DFT results

## hexagonal La3Y2Sn3 in #193, point defect Y(Sn) (q = 0), 32-atom cell
DFT-r2SCAN results
density of electronic states g(E) within roughly 0.4 eV on either side of the Fermi level: 0.924 states/eV per atom

## A15 triniobium germanide, point defect Ta(Ge), 1 in 8
DFT-HSE06 results
density of electronic states g(E) within roughly 0.4 eV on either side of the Fermi level: 0.755 states/eV per atom

## rhombohedral Co2AuSi4 in #166, point defect Ag(Au), 1 in 4
vdW-DF-C09 results
density of electronic states g(E) within roughly 0.4 eV on either side of the Fermi level: 0.381 states/eV per atom

## trigonal Ga4NP2Sb in #156, point defect Vac(Ga) (q = 0) (next to 3 P), 32-atom cell
r²SCAN+SOC results
density of electronic states g(E) within roughly 0.4 eV on either side of the Fermi level: 0.131 states/eV per atom

## trigonal SrPt2B in #153
MN12-SX results
density of electronic states g(E) within roughly 0.4 eV on either side of the Fermi level: 0.296 states/eV per atom

## tetragonal AgCuSb in #129, point defect Si(Sb), 1 in 8
r²SCAN+SOC results
density of electronic states g(E) within roughly 0.4 eV on either side of the Fermi level: 0.316 states/eV per atom

## monoclinic IrAgBi2O8 in #10, point defect Te(Bi), 1 in 4
DFT-PBEsol results
density of electronic states g(E) within roughly 0.4 eV on either side of the Fermi level: 0.430 states/eV per atom

## monoclinic hafnium triselenide in #11, point defect Cr(Hf), 1 in 8
rVV10 results
density of electronic states g(E) within roughly 0.4 eV on either side of the Fermi level: 0.153 states/eV per atom
spin polarisation of the electronic states near the Fermi level: 8.94 %
M_tot per cell: 2.024 μB
max. atomic spin moment ms: 2.336 μB

## tetragonal Co2NiAg in #123, point defect Pd(Ni), 1 in 8
DFT-r2SCAN results
density of electronic states g(E) within roughly 0.4 eV on either side of the Fermi level: 0.909 states/eV per atom
spin polarisation of the electronic states near the Fermi level: -69.61 %
M_tot per cell: 36.09 μB
max. atomic spin moment ms: 2.061 μB

## ZrCd3 in Pm-3m, neutral C interstitial, 32-atom cell
DFT (LDA) results
density of electronic states g(E) within roughly 0.4 eV on either side of the Fermi level: 0.649 states/eV per atom

## tetragonal V2Ru3 in #139, point defect Mn(V), 1 in 10
HISS results
remark: doubtful: the cell isn't fully relaxed
density of electronic states g(E) within roughly 0.4 eV on either side of the Fermi level: 0.403 states/eV per atom
spin polarisation of the electronic states near the Fermi level: 33.54 %
M_tot per cell: 1.073 μB
max. atomic spin moment ms: 4.418 μB

## rhombohedral Hf2RuAl3 in #166, point defect Al(Hf) (q = 0), 24-atom cell
DFT-HSE06 results
density of electronic states g(E) within roughly 0.4 eV on either side of the Fermi level: 0.521 states/eV per atom

## tetragonal Ti3Mo2Pt in #123
DFT-HSE06 results
density of electronic states g(E) within roughly 0.4 eV on either side of the Fermi level: 0.786 states/eV per atom

## MoSi2-type Ti2Pd in I4/mmm, Sr substituting for Ti, 1 in 18
DFT-HSE06 results
density of electronic states g(E) within roughly 0.4 eV on either side of the Fermi level: 0.562 states/eV per atom

## trigonal Nb2CN in #156, point defect W(Nb) (site 3 of 4), 6.25% W
r²SCAN-L results
density of electronic states g(E) within roughly 0.4 eV on either side of the Fermi level: 0.400 states/eV per atom

## rhombohedral Pb2ZrNbO6 in #160, point defect Ag(Pb) (site 1 of 2), 1 in 8
r²SCAN+SOC results
density of electronic states g(E) within roughly 0.4 eV on either side of the Fermi level: 0.353 states/eV per atom

## tetragonal Ta2Pt9In in #123, point defect Mo(Ta), 1 in 4
DFT-PBEsol results
density of electronic states g(E) within roughly 0.4 eV on either side of the Fermi level: 0.607 states/eV per atom
spin polarisation of the electronic states near the Fermi level: 12.17 %
M_tot per cell: 2.034 μB
max. atomic spin moment ms: 1.145 μB

## Ba2ScPd4Sn3 in P-4m2, neutral Sn vacancy (4-fold site), 30-atom cell
optB88-vdW results
density of electronic states g(E) within roughly 0.4 eV on either side of the Fermi level: 0.669 states/eV per atom

## triclinic Ag17Cu3 in #1, point defect Cd(Ag) (site 13 of 17), 1 in 34
DFT (LDA) results
density of electronic states g(E) within roughly 0.4 eV on either side of the Fermi level: 0.255 states/eV per atom

## tetragonal Rh4Al in #87, point defect Sn(Al), 25% Sn
DFT-PBEsol results
density of electronic states g(E) within roughly 0.4 eV on either side of the Fermi level: 0.983 states/eV per atom

## orthorhombic Nb3Ag2 in #69
r²SCAN+SOC results
density of electronic states g(E) within roughly 0.4 eV on either side of the Fermi level: 0.623 states/eV per atom

## Hf3In in P63/mmc
SCAN results
density of electronic states g(E) within roughly 0.4 eV on either side of the Fermi level: 0.798 states/eV per atom

## monoclinic CoCu3Al5 in #5, point defect Pb(Al) (next to 4 Cu), 1 in 20
DFT-HSE06 results
remark: doubtful: the cells may be in different spin or electronic states, so their differences needn't come from the stated change
density of electronic states g(E) within roughly 0.4 eV on either side of the Fermi level: 0.265 states/eV per atom
spin polarisation of the electronic states near the Fermi level: -2.46 %
M_tot per cell: 8.017 μB
max. atomic spin moment ms: 2.045 μB

## ZrAuZn4 in P6/mmm, neutral Zn-on-Zr antisite, 36-atom cell
r²SCAN+SOC results
density of electronic states g(E) within roughly 0.4 eV on either side of the Fermi level: 0.332 states/eV per atom